Computed values

1. ZnPuCl₆ (P3̄1m): r2SCAN+rVV10 net magnetization 0.50 Bohr magnetons per atom